According to ωB97M-V/SMD//B3LYP-D4 with no outer waters, [Sn(OH)2(H2O)] (solvent: water) (distorted trigonal pyramidal, singlet) has a Wiberg index for the tin–hydroxide bond of 0.64 and a Wiberg index of the tin–water bond of 0.26.